Calculated properties

TM run on orthorhombic Y2Ag3Pt3P2 (Fmm2, No. 42) finished: near-Fermi-level density of states (DOS, window half-width ≈ 0.4 eV) = 0.403 states/eV per atom, enthalpy of mixing ΔH_mix from the P4mm end members YPt3P and YAg3P = 82.07 meV atom⁻¹
HSE06 run on tetragonal ordered Mg0.5Zn0.5BeSe2 (P-42m, No. 111) finished: electron band mass = 0.23 mₑ
LDA run on hexagonal TiSe (P6_3/mmc, No. 194), uniaxial [0001] strain of +1% finished: near-Fermi-level density of states (DOS, window half-width ≈ 0.2 eV) = 0.560 states/eV per atom, mean Fermi speed = 2.503 10⁵ m/s, ΔE vs. the undeformed cell = 0.631 meV atom⁻¹, σ (uniaxial, tension positive) = 1.981 GPa
MACE-MPA-0 (machine-learned potential) run on trigonal Ti5CrSe6 (P-31m, No. 162) finished: G_H = 55.25 GPa, E_VRH = 138.2 GPa, highest zone-center phonon frequency of the computed cell = 237.0 cm-1, Hill-averaged Poisson ratio = 0.251, speed of sound (longitudinal, polycrystalline) = 5.241 km s⁻¹, isotropic aggregate V_S = 3.021 km s⁻¹
r2SCAN0 run on rhombohedral LuInTe2 (R3m, No. 160) finished: computed direct band gap = 2.759 eV
DD-RSH-CAM run on rhombohedral TlSbF6 (R-3m, No. 166), +4.5% shear, axes [1-100] and [11-20] finished: computed band-gap energy = 7.88 eV
vdW-DF-cx run on rhombohedral LiAgTa2O6 (R3, No. 146) finished: electron band mass = 0.86 mₑ
r2SCAN+SOC run on SmIrPt (Imma), on the lattice of LaIrPt finished: net spin moment = 1.84 μ_B/atom